At the r2SCAN+rVV10 level, a shorted capacitor of polar (Pca21) ZrO2 (001) between Mo(110) electrodes (8 cation planes thick, bcc Mo strained to fit the film, abrupt single-domain model, polarization counted from cubic fluorite, with 1/2 F added for each outermost cation at its top interface, polarized toward the top interface, at the interface that the polarization points toward) (remark: not checked against measurements) shows a greatest out-of-plane protrusion of the film's O atoms past its interfacial cation layer of 1.23 Å.
According to r2SCAN+rVV10, a shorted capacitor of polar (Pca21) Hf0.5Zr0.5O2 (001) between RuAl(110) electrodes (8 cation planes thick, ordered alloy, CsCl-type RuAl strained to fit the film, abrupt single-domain model, polarization counted from cubic fluorite, with 1/2 H added for each outermost cation at its top interface, polarized away from the top interface, at the interface that the polarization points away from) (remark: not checked against measurements) has a greatest out-of-plane protrusion of the film's O atoms past its interfacial cation layer of 1.59 Å.